First-principles data

Task: estimate the PBE result for the (100) surface of LaCo2GeSi in I4mm (6.0 Å film).
Answer: surface formation energy 1.6 J m⁻²

Q: What does SevenNet-l3i5 (machine-learned potential) give for AuCuSn2 in P-3m1?
A: The volume per atom is 21 Å3/atom.